Calculated properties

r2SCAN gives TaBe4C3 [R-3m] a heat of formation of -0.4 eV/atom.
r2SCAN+U gives Li4Ni3W2O11 [P1] a heat of formation of -2.0 eV/atom.
r2SCAN predicts that Mn2IrPt [P4/mmm] has a heat of formation of -0.6 eV/atom.
PBE gives RbBaCl3 [Pnma] a heat of formation of -2.3 eV/atom.
r2SCAN gives VGa3 [C2/m] a heat of formation of -0.1 eV/atom.
r2SCAN predicts that BaAu5 [P6/mmm] has a heat of formation of -0.5 eV/atom.
r2SCAN predicts that MnPdO2 [C2/m] has a heat of formation of -1.4 eV/atom.
r2SCAN gives LiRuF6 [P-31c] a heat of formation of -2.3 eV/atom.